gas-phase reaction B(iPr)3 → B(iPr)2 + iPr / a collision-limit estimate on ωB97M(2)//PBE0-D3(BJ) (remark: not checked against measurements) / log10 k_∞ (s⁻¹), upper bound, 200 °C: -23.6 / log10 k_∞ (s⁻¹), upper bound, 300 °C: -15.8 / log10 k_∞ (s⁻¹), upper bound, 400 °C: -10.3
α-cristobalite SiO₂ (101) with a trimethylsiloxy grafting density of 2.4 nm⁻² and a surface OH density of 2.4 nm⁻², surface C atom (bonded to 3 H, and to O of the adsorbate; 1.3 Å below the adsorbate-free surface's top heavy atom) beside reacted RuO4 (turned into CH3O4Ru (with CH3 from the slab, on Si)), θ = 0.61 nm⁻² / r2SCAN on r2SCAN+rVV10 geometries (remark: one of several forms of this termination; other products may be lower) / Bader effective charge of carbon in the ground state: 0.42 e / Bader charge on C in the core-hole state, including the charge of the hole: -0.63 e
a-InGaZnO (In:Ga:Zn = 2:1:3), O atom (bonded to 3 In and 1 Zn; to 2 In, 1 Ga and 1 Zn without the defect; 3.37 Å from the defect) at interstitial H (charge +1; as a hydroxyl; nearest metals Zn at 2.4 Å, Zn at 2.4 Å, In at 2.7 Å, In at 2.8 Å and In at 2.8 Å) / HSE06 on r2SCAN geometries (remark: such values missed their lab check; a learned potential made the glass) / ¹⁷O quadrupolar coupling constant C_Q: 1.61 MHz
rutile GeO2 (P42/mnm), C on O's site, neutral, 1e20 defects/cm³ / PBEsol (partly with r2SCAN force constants) + T-matrix and Boltzmann transport (remark: the same calculation in r2SCAN missed its lab check; the change in the bonds probably reaches beyond the atoms calculated) / mean defect-induced phonon scattering rate at 1.5 THz: 0.44 ns⁻¹ / mean defect-induced phonon scattering rate at 2 THz: 1.5 ns⁻¹ / mean defect-induced phonon scattering rate at 3 THz: 13 ns⁻¹ / mean defect-induced phonon scattering rate at 4 THz: 64 ns⁻¹ / mean defect-induced phonon scattering rate at 6 THz: 46 ns⁻¹ / mean defect-induced phonon scattering rate at 8 THz: 36 ns⁻¹
gaseous ReF5 / ωB97M-V//ωB97X-D3(BJ) / ground-state spin multiplicity: 3
niobium disilicide (No. 180), oxygen displaced off-center from the silicon lattice site / r2SCAN meta-GGA (remark: not checked against measurements) / ΔE_f relative to the most stable O site (Nb-rich limit set by E_f = 0 for a native defect): 0.00 eV / ΔE_f relative to the most stable O site (Si-rich limit set by E_f = 0 for a native defect): 3.24 eV / formation energy above that of the most favorable O site, for chemical potentials at the middle of their allowed range: 0.72 eV
bare, unpassivated (1̄11) surface of the monoclinic polymorph of ZrO₂, C atom (in C4F4; bonded to 2 C, and to Zr of the surface) of reacted hexafluorobutadiene (split into C4F4 (on O and Zr) and 2 × F (on Zr)), θ = 0.75 nm⁻² / r2SCAN+rVV10 (remark: other products may be lower) / minimum C–C bond length: 1.33 Å / length of the longest carbon–carbon bond: 1.48 Å / distance from adsorbate C to the bonded surface Zr atom: 2.44 Å / vertical offset Δz from the highest non-H atom of the pre-adsorption surface: 0.9 Å
β-Si₃N₄(0001) with 6.0 NH₂/nm² and 6.0 NH/nm², band of the wag of NH2 bonded to Mo and Si (mixed with the twist of NH2 bonded to Mo and Si; one mode per cell) at the reacting site after the step Mo(CO)6 → Mo(CO)5* + CO, cell covering 1.5 square nanometres / rev-vdW-DF2 (remark: such values missed their lab check in r2SCAN+rVV10; the product may have lower forms) / ν̃_harm: 989 cm⁻¹
hydroxylated α-Al2O3(0001), with 15.3 bridging OH per nm², C atom (in C2H6Al; bonded to 3 H and Al; one of 2 alike) of the adsorbed product of the step O-SiMe3* + AlMe3 → O-AlMe2* + SiMe4 (earlier: SiMe3(NMe2) binds at O-H and loses NMe2 as HNMe2), coverage 0.73 per nm² / HSE06 ΔSCF on r2SCAN+rVV10 geometries (remark: not checked against measurements; the product may have lower forms) / C 1s core-level shift with respect to C bound to 3 H and Al in gaseous TMA: -1.85 eV
added Ru atom in a-Zr₂Al₂O₇, charge q = +1, E_F − E_VBM = E_g/2, mean of the per-cell minimum-energy sites / PBEsol on r2SCAN geometries (remark: not checked against measurements; a learned potential made the glass; the glass settled further in some cells) / solution energy with bulk ruthenium as the reference state: 3.24 eV / solution energy with a gas-phase Ru atom as reference: -4.52 eV
amorphous In-Ga oxide (In:Ga = 1:5), Ga atom (bonded to 4 O at 1.84 to 1.87 Å), defect-free, quenched sample 1 / HSE06 on r2SCAN geometries (remark: such values missed their lab check; a learned potential made the glass) / nuclear quadrupole coupling constant C_Q of ⁷¹Ga: -19.3 MHz
amorphous InGaZnO₄, O atom (bonded to 2 Ga and 2 Zn; to 1 In, 1 Ga and 1 Zn without the defect; 3.38 Å from the defect) at interstitial H (charge -1; as a hydroxyl; nearest metals Zn at 2.4 Å, Zn at 2.4 Å, Zn at 2.5 Å, In at 2.7 Å and Ga at 2.8 Å) / r2SCAN meta-GGA (remark: not checked against measurements; a learned potential made the glass; metals trap two of the electrons, and in HSE06 such forms are almost never as stable as charge +1; includes a lasting rearrangement of the glass; without the cell's charged background, about 0.2 eV higher per unit of positive charge; with the core hole its sign may differ) / initial-state chemical shift of the O 1s binding energy from its mean in the defect-free film: -0.34 eV / change in the atom's initial-state O 1s binding energy on introducing the defect: 0.00 eV